First-principles data

compound & symmetry & case & method & remark & result \\
\hline
CdSe & P6₃mc, #186 & B4 structure, fully relaxed (pure) shear in the (0001)[21̄1̄0] system & DFT (PBEsol) & not checked against measurements & critical engineering shear strain at the stress peak 28 % \\
β-Ga2O3 & C2/m & Li on Ga's site next to a vacancy of O, charge +1, spin 1/2, on the Ga site with 4 O at a mean 1.84 Å and the O site with 3 Ga at a mean 1.91 Å, about C1 symmetry, nucleus: Ga with 4 O at 1.83 to 1.86 Å, 3.34 Å from the atom with the most spin & r²SCAN on HSE06 geometries & - & ⁶⁹Ga quadrupole coupling constant 16.9 MHz; N↑ − N↓ in the atom's Voronoi cell -0.002 electrons \\
gaseous Ir(acac)(cod) & - & name: (acetylacetonato)(1,5-cyclooctadiene)iridium & G0W0@ωB97X-D3(BJ)//ωB97X-D3(BJ) & not checked against measurements & binding energy of occupied level 19, counted from the highest, with levels of like energy grouped 14.3 eV; binding energy of occupied level 20, counted from the highest, with levels of like energy grouped 14.4 eV; binding energy of occupied level 21, counted from the highest, with levels of like energy grouped 15.0 eV; binding energy of occupied level 22, counted from the highest, with levels of like energy grouped 15.3 eV; binding energy of occupied level 23, counted from the highest, with levels of like energy grouped 16.0 eV; binding energy of occupied level 24, counted from the highest, with levels of like energy grouped 16.4 eV \\
rutile SnO2 & P42/mnm & Ga on Sn's site next to Sb on Sn's site, charge +1, spin 1/2, about Cs symmetry, nucleus: Ga with 6 O at 1.96 to 2.16 Å, part of the defect, 2.16 Å from the atom with the most spin & HSE06 hybrid DFT & the isotropic part lacks core polarization & principal value of A(⁶⁹Ga) closest to zero -30.7 MHz; intermediate-magnitude principal value of the ⁶⁹Ga hyperfine tensor -32.1 MHz; gallium-69 hyperfine parameter along the principal axis of strongest coupling -33.2 MHz \\
reaction Ni(CH2CHCH2)(Cp)* + H* → Ni(Cp)* + CH3CHCH2* on Ni-terminated δ-Ni2Si(100) (axes b < a < c) & - & - & harmonic transition-state theory on rev-vdW-DF2 & this method missed its lab check on barriers; an adsorbate's ring lies on the surface, and has nearly left its metal; only an estimate, as no saddle converged & log10 of the forward rate constant in site⁻¹ s⁻¹ at 200 °C and unit coverages 5.0; log10 of the forward rate constant in site⁻¹ s⁻¹ at 300 °C and unit coverages 6.5; log10 of the forward rate constant in site⁻¹ s⁻¹ at 400 °C and unit coverages 7.5 \\
pristine Ru(0001) & - & N atom (bonded to 2 C and W) of intact adsorbed W(NtBu)2(NMe2)2, surface coverage 0.63 nm⁻² & r²SCAN+rVV10 & partly dissociated, with a bond stretched by over 18%; at best metastable, as a reacted form is lower & length of the N–C bond 1.45 Å; length of the N–W bond 1.98 Å; vertical distance above the highest heavy atom of the adsorbate-free surface 3.5 Å \\
alpha-Al2O3 & R-3c & Be on Al's site, charge +2, spin 3/2, about C3 symmetry, nucleus: O with 4 Al at 1.87 to 2.03 Å, 2.47 Å from the atom with the most spin, mean of 3 alike & HSE06 hybrid DFT & - & ¹⁷O principal hyperfine coupling constant (smallest in magnitude) 1.46 MHz; intermediate-magnitude principal value of the ¹⁷O hyperfine tensor 1.55 MHz; ¹⁷O A-tensor eigenvalue of largest magnitude -23.2 MHz; core spin-polarisation contribution to A_iso(¹⁷O) 6.84 MHz \\
otherwise clean pseudomorphic Si₀.₅Ge₀.₅(001)-2×1 on Si (−2.0% in-plane strain) & - & reaction GaCH3* → Ga* + CH3* (decomposition of an adsorbed fragment; the group's CH3 moves to a surface Ge atom that is two bonds from its site) bridging the two atoms of one dimer (Si and Si), cell cross-section 2.36 nm² parallel to the surface & r²SCAN+rVV10 & one random arrangement of the alloy; the initial surface has a lower form; the surface rearranged as it relaxed & change in the calculated reaction energy on including ZPE 0.02 eV \\
bare Mo(110) surface & - & band of the Al-C stretch of CH3 bonded to Al (one mode per cell) at the reacting site after the step AlHMe2 → AlMe2* + H*, cell covering 1.1 square nanometres & r²SCAN+rVV10 & the product may have lower forms & average interatomic distance in the bonds that stretch 1.955 Å; longitudinal Cartesian force constant between the bonded atoms 11.4 eV/Å² \\
4H-SiC & P6₃mc, #186 & Mg–Ti complex (Mg_Si–Ti_Si), Si_k–Si_k site pair, M(q = -1) = 1 μ_B, M(q = -2) = 0 μ_B & HISS & this method missed its lab check & ε(2-/1-) − E_v 1.37 eV; E_c − ε(2-/1-) 2.31 eV \\
RuTi & Pm3̄m, #221 & Sn diffusing by the vacancy mechanism, substituting for Ti, as a complex with a vacant Ti site & r2SCAN meta-GGA & not checked against measurements; an upper bound; activation energies built on it missed their lab check & activation energy for migration in three dimensions 2.68 eV; highest saddle-point energy for solute jumps, relative to the most stable solute–vacancy pair 2.64 eV \\
V_O in a-Ga-Zn-O (Ga:Zn = 1:2) & - & 8 sites averaged, 1 Ga and 2 Zn around the O site, E_F at the conduction band minimum, chemical potential referenced to ½O₂ & HSE06 hybrid DFT & a learned potential made the glass; not checked against measurements & defect formation energy E^f[X^q] for q = +2 4.16 eV \\
non-crystalline In–Ga–Zn oxide with [In]:[Ga]:[Zn] = 1:2:1 & - & Ga atom (bonded to 4 O; 3.78 Å from the defect) at an O vacancy (charge 0; the missing O was bonded to 2 In, 1 Ga and 1 Zn; nearest metals Zn at 1.7 Å, In at 2.1 Å, In at 2.1 Å, Ga at 2.5 Å and In at 3.3 Å) & r2SCAN meta-GGA & such values missed their lab check; a learned potential made the glass & ⁷¹Ga NMR quadrupolar coupling parameter C_Q 13.4 MHz; quadrupolar asymmetry parameter η_Q 0.61 \\
monoclinic HfO₂ & - & Nb–Sn complex (Nb_Hf–Sn_Hf), charge -2, spin 1/2, about C1 symmetry, nucleus: O with 1 Hf at 2.01 Å, 1 Nb at 2.02 Å and 1 Sn at 2.25 Å, 2.02 Å from the atom with the most spin & HSE06 hybrid DFT & - & ¹⁷O principal hyperfine coupling constant (smallest in magnitude) -5.83 MHz; intermediate-magnitude principal value of the ¹⁷O hyperfine tensor 8.31 MHz; ¹⁷O A-tensor eigenvalue of largest magnitude 10.4 MHz; core spin-polarisation contribution to A_iso(¹⁷O) 1.94 MHz \\
free-standing (100) slab of polar orthorhombic (Pca21) Hf₀.₅Zr₀.₅O₂ with 6 cation layers & - & c-axis polar, Hf and Zr planes alternating, (1×2) cell, no adsorbates, 2 Sc substituted for Hf and 1 O vacancy in each 51 Å² cell, dopants in the first cation layer at the face of lower vacuum level before doping & r²SCAN+rVV10 & not checked against measurements & solution energy of Sc taking up bixbyite Sc₂O₃ and giving off monoclinic HfO₂ -0.044 eV per Sc; dopant-induced change in the vacuum energy difference across the slab (surface with higher E_vac before doping minus the opposite surface) 0.42 eV \\
an α-In2Se3-type monolayer of AlInTe3 (Te-Al-Te-In-Te from the bottom) & - & relaxed from a polar start, fourfold metal below and sixfold above & r²SCAN+rVV10 & not checked against measurements; another form is lower than the polar one & vertical centre-to-centre distance between the highest and lowest atoms 7.06 Å; z_X,mid − (z_M1 + z_M2)/2 0.339 Å; out-of-plane dipole moment per unit area P_2D (positive upward) -9.9 pC/m; step in the planar-averaged electrostatic potential, upper vacuum minus lower -1.118 V \\
oxygen vacancy after N addition in the near-interface region of Al₂O₃ (amorphous) on In₂O₃(001) (bixbyite) & - & 5.2 angstroms inside the Al₂O₃ (amorphous) from interface 1 & HSE06 hybrid DFT & one site in one model; the passivant doesn't stay bonded at the defect; its depth differs with its charge & total spin magnetization in charge state +5 0.00 μB; nearest-neighbour distance of the N atom (N–O), q = +5 1.148 Å; net atomic charge on the N atom from IAO population analysis, charge state +5 0.35 e \\
zinc-blende InP & F4̄3m, #216 & P-vacancy-assisted migration of P-site As, path: the lowest for long-range travel, charge -1 & r2SCAN meta-GGA & a rival form or path lies close; it may have changed its form; this method missed its lab check & activation energy for migration under hydrostatic strain, volume change -1.5% 2.192 eV; migration energy at -2% biaxial strain in the (001) plane for the most favorable orientation 2.131 eV \\
one In atom on free-standing graphene with a single C vacancy, at 2% biaxial tension & - & where it lands & r²SCAN+rVV10 & - & net atomic charge of In from Bader analysis 0.64 e; Hirshfeld magnetic moment of In 0.27 μB; net spin moment 3 μB; nearest-neighbour In–C distance 2.44 Å \\
Al3Zr & I4/mmm & free-standing 0.42 nm thick (110) film, D023 structure, 3 atomic layers, both faces Al-terminated, 300 K, current along [1-1-1] & PBEsol + non-self-consistent spin-orbit coupling on rescaled r²SCAN geometries & not checked against measurements; partly reconstructed from the ideal cut; very sensitive to the Fermi level & Sharvin conductance per unit width 1.51 G₀/nm; area-normalized ballistic conductance 0.277 ×10¹⁵ S/m²; per-area ballistic conductance ratio (G/A)/(G/A)_bulk 0.880; conductivity relative to bulk at the same constant relaxation time 0.524 \\
α-cristobalite SiO₂(101) surface with 4.9 single silanol groups per nm² & - & band of the bend of OH bonded to Ga (one mode per cell) at the reacting site after the step Ga-O-H* + HfCl4 → Ga-O-HfCl3* + HCl (earlier: GaMe3 binds at O-H and loses Me as CH4, then H2O replaces the grafted group's Me with OH, releasing CH4 (twice)), cell covering 1.6 square nanometres & rev-vdW-DF2 & not checked against measurements; the product may have lower forms & infrared intensity per cell for polarization perpendicular to the surface 0.4 km/mol \\
interstitial H near the HfO₂/Ge(001) interface & - & 0.5 Å into the Ge from interface 2, the lower (001) face of Ge against HfO2, bonded to 1 O at charge +1, bonded to 1 O at charge -1 & HSE06 hybrid DFT & one site in one model; one charge is only metastable; the H stays a proton, with its electrons on the stack's own atoms; its depth differs with its charge; this method missed its lab check; includes rebonding & vertical charge transition level above the Ge VBM (charge 0 → -1) 0.28 eV; Franck-Condon shift in the final state of the 0 → -1 charge transition 1.89 eV; vertical charge transition level above the Ge VBM (charge -1 → 0) -0.11 eV; offset ΔQ of the potential energy minima in the configuration coordinate diagram, 0/-1 12.9 amu^½ Å \\
H-terminated Ge(100)-(2×1) (one H per dimer atom) & - & etch step (*Ge)2(*GeH)Ge• + SF4(g) → (*Ge)2(*GeH)GeF + SF3(g) (the dangling bond taking F from SF4), computational cell spanning 1.28 nm² in the surface plane & transition-state theory on HSE06-D3(BJ)//r²SCAN+rVV10 with a ωB97M-V cluster correction & r2SCAN+rVV10 missed its lab check on barriers; semilocal DFT tends to lower or remove radicals' barriers & log10 of the reaction rate per free site in s⁻¹ from the gas phase at 1 Torr and 25 °C -4.4; log10 of the reaction rate per free site in s⁻¹ from the gas phase at 1 Torr and 250 °C -1.7; log10 of the reaction rate per free site in s⁻¹ from the gas phase at 1 Torr and 600 °C 0.0; log₁₀[k(25 °C)/s⁻¹] for reaction from the adsorbed complex 4.2; log₁₀[k(250 °C)/s⁻¹] for reaction from the adsorbed complex 7.9 \\
Ga-on-Hf substitutional defect near the amorphous HfO₂/amorphous InGa₃Zn₂O₈ heterointerface & - & 1.7 Å from interface 1 in a-HfO₂, coordinated by 5 O & r2SCAN meta-GGA & one site in one model; shallow levels aren't counted & equilibrium charge state over the entire bandgap of amorphous InGa₃Zn₂O₈ -1 e \\